Compound & Symmetry & Theory & Remark & Energy of mixing from Ga4PAs2Sb and Al4PAs2Sb in the Cm structure [meV/atom] \\
\hline
Al2Ga2PAs2Sb & Cm & HSEsol & doubtful: it includes the strain energy of another functional's geometry & 11.75 \\